Simulation summary

rhombohedral Rb5AgAs2 in R-3m, rhombohedral / LDA (remark: doubtful: it includes the strain energy of another functional's geometry) / ΔEf: -0.3 eV atom⁻¹
monoclinic Hf4ZrTiN4O6 in Cm, monoclinic / r2SCAN / ΔEf: -3.0 eV atom⁻¹
hexagonal CaCuAs in P-62m, hexagonal / MACE-MPA-0 (machine-learned potential) / ΔEf: -0.7 eV atom⁻¹
monoclinic Rb2SnZn2Te4 in C2/m, monoclinic / vdW-DF3-opt1 (remark: doubtful: it includes the strain energy of another functional's geometry) / ΔEf: -0.6 eV atom⁻¹
Ti5RhSb2 in I4/mcm / PET-MAD-S 1.6 (machine-learned potential) / ΔEf: -0.6 eV atom⁻¹
monoclinic Mo2Sn2SeS7 in Pm, monoclinic / PET-OMAD-S (machine-learned potential) (remark: doubtful: it includes the strain energy of another functional's geometry) / ΔEf: -0.4 eV atom⁻¹
monoclinic HfTiNb4Ga6 in C2/m, monoclinic / WC (remark: doubtful: it includes the strain energy of another functional's geometry) / ΔEf: -0.3 eV atom⁻¹
hexagonal HfCoGe in P-62m, hexagonal / PBEsol / ΔEf: -0.7 eV atom⁻¹
Hf3TiV2Si4Ge2 in Pmm2 / optB86b-vdW (remark: doubtful: it includes the strain energy of another functional's geometry) / ΔEf: -0.4 eV atom⁻¹
Hf3TiTa4Cr4 in P2/m / HSE06 / ΔEf: 0.5 eV atom⁻¹
cubic DyAl in Pm-3m, cubic / MACE-MPA-0 (machine-learned potential) / ΔEf: -0.4 eV atom⁻¹
orthorhombic BaS3 (barium trisulfide) in Aea2, orthorhombic / LDA (remark: doubtful: it includes the strain energy of another functional's geometry) / ΔEf: -1.2 eV atom⁻¹
BaAgAuF12 in Pmm2 / PET-MAD-S 1.6+D3(BJ) (machine-learned potential) / ΔEf: -1.6 eV atom⁻¹
triclinic Re2SSe3 in P-1, triclinic / optB88-vdW (remark: doubtful: it includes the strain energy of another functional's geometry) / ΔEf: -0.4 eV atom⁻¹
Cd4HgS3Te2 in Cm / PBEsol / ΔEf: -0.5 eV atom⁻¹
orthorhombic Ca2Ag2BiSb in Pmc21, orthorhombic / SevenNet-l3i5 (machine-learned potential) / ΔEf: -0.6 eV atom⁻¹
Ga2AlN2As in P3m1 / HSE06 / ΔEf: -0.4 eV atom⁻¹
Nb2IrPd in P4/mmm / r2SCAN+rVV10 / ΔEf: -0.5 eV atom⁻¹
rhombohedral Pb2Cd2SnSe5 in R-3m, rhombohedral / HSE06 / ΔEf: -0.6 eV atom⁻¹
tetragonal SrAu5Ga in I-4m2, tetragonal / PBEsol / ΔEf: -0.4 eV atom⁻¹
triclinic Ru4Sb3AsS4 in P1, triclinic / PBEsol / ΔEf: -0.5 eV atom⁻¹
NiO2F in C2221 / HSE06 (remark: doubtful: it includes the strain energy of another functional's geometry) / ΔEf: -0.6 eV atom⁻¹
monoclinic Cr8C5P3 in C2, monoclinic / PBEsol / ΔEf: 0.1 eV atom⁻¹
monoclinic Sr3Au2Sn2Pb2 in Cm, monoclinic / HSE06 / ΔEf: -0.6 eV atom⁻¹